Calculated properties

Q: What does PBEsol give for the Au<sub>2</sub>YbSi<sub>2</sub>(100) surface (I4/mmm) (4.3 Å film)?
A: The surface energy is 1.16 J m-2.

Task: estimate the HSE12 result for the (010) surface of TaNbMo2 (Cmm2) (9.2 Å film) (remark: doubtful: it includes the strain energy of another functional's geometry).
Answer: surface energy 2.86 J m-2

Q: What does PET-MAD-S 1.6 (machine-learned potential) give for the (100) surface of In4GaAs2Sb3 (I-4m2) (6.7 Å film)?
A: The surface energy is 0.52 J m-2.

Task: estimate the OFR2 result for the TlNaO<sub>2</sub>(101) surface (I4<sub>1</sub>/amd) (12.8 Å film) (remark: doubtful: it includes the strain energy of another functional's geometry).
Answer: surface energy 0.59 J m-2

Task: estimate the r2SCAN+rVV10 result for the Cu<sub>2</sub>YLiP<sub>2</sub>(10-10) surface (P-3m1) (6.8 Å film).
Answer: surface energy 1.80 J m-2

Q: What does r2SCAN+D3(BJ)-ATM+SOC give for the GaLa<sub>6</sub>Sb<sub>2</sub>(10-10) surface (P-62m) (22.1 Å film) (remark: doubtful: it includes the strain energy of another functional's geometry)?
A: The surface energy is 0.91 J m-2.

Task: estimate the PBEsol result for the (110) surface of AgSbTe2 (Fd-3m) (15.0 Å film).
Answer: surface energy 0.34 J m-2

Task: estimate the HSE06 result for the In<sub>2</sub>Ti<sub>6</sub>N(10-10) surface (P-3m1) (15.3 Å film) (remark: doubtful: it includes the strain energy of another functional's geometry).
Answer: surface energy 1.73 J m-2

Task: estimate the r2SCAN result for the SnIrBaGe(100) surface (P4/nmm) (8.4 Å film).
Answer: surface energy 0.66 J m-2

Task: estimate the PBEsol result for the PtSnO<sub>4</sub>(010) surface (Cmmm) (6.6 Å film).
Answer: surface energy 1.00 J m-2

Q: What does HSE06 give for the (010) surface of ScHfAg (Pnma) (9.5 Å film) (remark: doubtful: it includes the strain energy of another functional's geometry)?
A: The surface energy is 1.53 J m-2.

Task: estimate the PET-MAD-S 1.6 (machine-learned potential) result for the Pd<sub>2</sub>Pt<sub>4</sub>V(110) surface (C2/m) (10.5 Å film).
Answer: surface energy 1.99 J m-2